Task: estimate the hybrid DFT (HSE06) result for MgNiSiO4 [Pnma].
Answer: maximum magnitude of the atomic-sphere moment μ(Ni) 1.73 Bohr magnetons

Task: estimate the hybrid DFT (HSE06) result for Fr2KPdF6 [I4/mmm].
Answer: maximum magnitude of the atomic-sphere moment μ(Pd) 0.62 Bohr magnetons and maximum magnitude of the atomic-sphere moment μ(F) 0.12 Bohr magnetons

Q: What does hybrid DFT (HSE06) give for VO2 [P1]?
A: The maximum magnitude of the atomic-sphere moment μ(V) is 0.85 Bohr magnetons.

Q: What does hybrid DFT (HSE06) give for BaPaAs2 [R-3m]?
A: The maximum magnitude of the atomic-sphere moment μ(Pa) is 0.93 Bohr magnetons.

Task: estimate the hybrid DFT (HSE06) result for NiFeCrO4 [P2_1].
Answer: maximum magnitude of the atomic-sphere moment μ(Fe) 4.03 Bohr magnetons, maximum magnitude of the atomic-sphere moment μ(Cr) 2.45 Bohr magnetons, maximum magnitude of the atomic-sphere moment μ(Ni) 1.66 Bohr magnetons and maximum magnitude of the atomic-sphere moment μ(O) 0.17 Bohr magnetons

Task: estimate the hybrid DFT (HSE06) result for TlAg2MoCl6 [R-3].
Answer: maximum magnitude of the atomic-sphere moment μ(Mo) 2.13 Bohr magnetons

Task: estimate the hybrid DFT (HSE06) result for Cs2PtO2 [I4/mmm].
Answer: maximum magnitude of the atomic-sphere moment μ(Pt) 0.74 Bohr magnetons and maximum magnitude of the atomic-sphere moment μ(O) 0.44 Bohr magnetons

Task: estimate the hybrid DFT (HSE06) result for AgMg3(CO3)4 [C2].
Answer: maximum magnitude of the atomic-sphere moment μ(Ag) 0.49 Bohr magnetons

Task: estimate the hybrid DFT (HSE06) result for Li4PtGaO6 [C2].
Answer: maximum magnitude of the atomic-sphere moment μ(Pt) 0.38 Bohr magnetons and maximum magnitude of the atomic-sphere moment μ(O) 0.14 Bohr magnetons

Q: What does hybrid DFT (HSE06) give for Ra3Mn2RuO9 [R3m]?
A: The maximum magnitude of the atomic-sphere moment μ(Mn) is 2.62 Bohr magnetons, the maximum magnitude of the atomic-sphere moment μ(Ru) is 1.14 Bohr magnetons and the maximum magnitude of the atomic-sphere moment μ(O) is 0.10 Bohr magnetons.

Q: What does hybrid DFT (HSE06) give for Nd6TcO12 [R-3] (remark: 4f moments left out)?
A: The maximum magnitude of the atomic-sphere moment μ(Tc) is 0.58 Bohr magnetons.

Task: estimate the hybrid DFT (HSE06) result for Na2Tl3RhF9 [P-3m1].
Answer: maximum magnitude of the atomic-sphere moment μ(Rh) 0.57 Bohr magnetons

Task: estimate the hybrid DFT (HSE06) result for TlWBr6 [C2/c].
Answer: maximum magnitude of the atomic-sphere moment μ(W) 0.66 Bohr magnetons

Q: What does hybrid DFT (HSE06) give for Cu2MnO4 [Fddd]?
A: The maximum magnitude of the atomic-sphere moment μ(Mn) is 3.37 Bohr magnetons and the maximum magnitude of the atomic-sphere moment μ(Cu) is 0.49 Bohr magnetons.

Task: estimate the hybrid DFT (HSE06) result for Mg(VO)2(PO4)2·4H2O [I4/m].
Answer: maximum magnitude of the atomic-sphere moment μ(V) 0.71 Bohr magnetons

Q: What does hybrid DFT (HSE06) give for RbYCoCl6 [C2]?
A: The maximum magnitude of the atomic-sphere moment μ(Co) is 2.70 Bohr magnetons.